Simulation summary

Cu2NiWS5 [P1] by r2SCAN+rVV10 → magnetic moment 0.00 μB per atom
Sr2TeO5 [P212121] by r2SCAN meta-GGA → magnetic moment 0.00 μB per atom
ScPmSiO5 [C2/c] by r2SCAN meta-GGA → atomic volume 12.3 A^3/atom
CuAgBi [P1] by r2SCAN+rVV10 → ΔEf 0.06 eV/atom
Ta2Zr5La3 [P21/m] by r2SCAN meta-GGA (remark: the magnetic order is undecided) → magnetic moment 0.01 μB per atom
Al2MnBeO6 [Pnma] by HSE06 hybrid DFT → elastic modulus E at the HSE06 level 393 GPa, shear modulus (HSE06) 160 GPa, B (HSE06) 240 GPa, specific modulus 93.0 GPa cm³/g
ZrSnW2N6 [P4/mmm] by r2SCAN+rVV10 → magnetic moment 0.00 μB per atom
Zn2InAsN4 [Pc] by r2SCAN meta-GGA → magnetic moment 0.00 μB per atom